DFT results

Cs$_{2}$CdI$_{2}$Cl$_{2}$ (space group #139), gap: HSE06, wavelength: 589, thickness: 500 by an independent-particle absorption spectrum (r2SCAN+rVV10, shifted to HSE06's gap) -> Abbe number 22.7
LaSbO$_{3}$ (space group #107) by an independent-particle absorption spectrum (r2SCAN, shifted to G0W0's gap) (remark: on G0W0's gap) -> Abbe number 22.1, α at λ = 315 nm 2.90 per μm, optical anisotropy Δn (315 nm) 0.155, n at 315 nm 2.43
beta-SnF2 (space group P212121) by an independent-particle absorption spectrum (r2SCAN+rVV10, shifted to HSE06's gap) (remark: on HSE06's gap) -> Abbe number 20.6, α at λ = 240 nm 43.02 per μm
CsRbS (space group #62), gap: HSE06, wavelength: 589, thickness: 500 by an independent-particle absorption spectrum (r2SCAN+rVV10, shifted to HSE06's gap) -> Abbe number 15.3
GaTeCl (space group #29) by r2SCAN+D4 with independent particles and HSE06's gap -> Abbe number 11.5
SrBr$_{2}$O$_{4}$ (space group #70), gap: HSE06, wavelength: 589, thickness: 500 by an independent-particle absorption spectrum (r2SCAN, shifted to HSE06's gap) -> Abbe number 21.7
Sr(N$_{3}$)Cl (space group #11), gap: HSE06, wavelength: 589, thickness: 500 by an independent-particle absorption spectrum (r2SCAN+rVV10, shifted to HSE06's gap) -> Abbe number 31.7
CrCl$_{2}$ (space group #136), gap: HSE06, wavelength: 589, thickness: 500 by an independent-particle absorption spectrum (r2SCAN+rVV10, shifted to HSE06's gap) -> Abbe number 14.3
CsGaO$_{2}$ (space group #122), gap: HSE06, wavelength: 589, thickness: 500 by an independent-particle absorption spectrum (r2SCAN, shifted to HSE06's gap) -> Abbe number 41.9
Hg$_{2}$B$_{5}$O$_{9}$Cl·H$_{2}$O (space group #1), gap: HSE06, wavelength: 532, thickness: 500 by an independent-particle absorption spectrum (PBEsol, shifted to HSE06's gap) -> Abbe number 30.8
Ba$_{2}$(O$_{2}$)F$_{2}$ (space group #12), gap: HSE06, wavelength: 589, thickness: 500 by an independent-particle absorption spectrum (r2SCAN, shifted to HSE06's gap) -> Abbe number 53.5
Cd(HCO$_{2}$)(OH) (space group #31), gap: HSE06, wavelength: 589, thickness: 500 by an independent-particle absorption spectrum (r2SCAN, shifted to HSE06's gap) -> Abbe number 43.9
RbLaO$_{2}$ (space group #166) by an independent-particle absorption spectrum (r2SCAN, shifted to G0W0's gap) (remark: on G0W0's gap) -> Abbe number 42.6, photovoltaic efficiency limit for an absorber thickness of 500 nm 0.0 %, α at λ = 315 nm 0.00 per μm, optical anisotropy Δn (315 nm) 0.101, n at 315 nm 1.93
La$_{2}$TiO$_{3}$S$_{2}$ (space group #8) by an independent-particle absorption spectrum (r2SCAN, shifted to G0W0's gap) (remark: on G0W0's gap) -> Abbe number 18.1, α at λ = 315 nm 12.11 per μm, optical anisotropy Δn (315 nm) 1.084, n at 315 nm 3.11
Zn$_{2}$B$_{2}$O$_{5}$ (space group #8), gap: HSE06, wavelength: 589, thickness: 500 by an independent-particle absorption spectrum (r2SCAN+rVV10, shifted to HSE06's gap) -> Abbe number 61.9
monoclinic InNbO$_{4}$ by an independent-particle absorption spectrum (r2SCAN, shifted to G0W0's gap) -> Abbe number 30.8, spread of the absorption onset energy E$_{onset}$ between polarisations 0.11 eV, photovoltaic efficiency limit for an absorber thickness of 500 nm 0.0 %, α at λ = 315 nm 0.00 per μm, optical anisotropy Δn (315 nm) 0.122, n at 315 nm 2.36